Simulation summary

TmCuZnS₃ in R3m
functional: DFT-HSE06
remark: 4f levels left out
calculated band gap: 1.87 eV

Mg₂P₂Se₆ in P3̄1c
functional: HSE06+D3
calculated band gap: 2.97 eV